Computed values

Formula & Space group & Case & Theory & Result \\
\hline
CaP$_4$ & P2$_1$/c & - & HSEsol & calculated direct gap E$_g$,dir 1.639 eV; reciprocal of the direction-averaged inverse hole effective mass 0.566 mₑ \\
Mn$_7$Ni & Im-3m & - & PET-OMat-S (machine-learned potential) & atomic volume 11.7 Å3/atom \\
rhombohedral AgBiSe$_2$ & R-3m & at 1.5 GPa & WC & strong optical absorption onset E$_{onset}$ at 10 μm⁻¹ 1.262 eV; optical reflectance for 589 nm light 65.88 %; real refractive index (589 nm) 6.124; 589 nm extinction coefficient 4.587; real refractive index (193 nm) 1.107; 193 nm extinction coefficient 1.431 \\
C12H8AuN5O3 & C2 & - & LDA & reciprocal of the direction-averaged inverse hole effective mass 2.584 mₑ \\